Simulation summary

Task: estimate the PBEsol+DMFT result for ZnBi₂MnO₆ [R3, #146].
Answer: largest persistent d-electron local moment in the paramagnet 2.933 μB and largest instantaneous d-shell magnetic moment 3.129 μB

Q: What does PBEsol+DMFT give for CoNi₆Cu [P4/mmm, #123]?
A: The largest persistent d-electron local moment in the paramagnet is 1.318 μB and the largest instantaneous d-shell magnetic moment is 1.759 μB.

Task: estimate the PBEsol+DMFT result for the point defect Zn_Pt in Fe₄Pt [I4/m, #87] (substitution level 1/5).
Answer: largest persistent d-electron local moment in the paramagnet 2.249 μB and largest instantaneous d-shell magnetic moment 2.600 μB

Task: estimate the PBEsol+DMFT result for η-Mn₃N₂.
Answer: largest persistent d-electron local moment in the paramagnet 4.178 μB and largest instantaneous d-shell magnetic moment 4.286 μB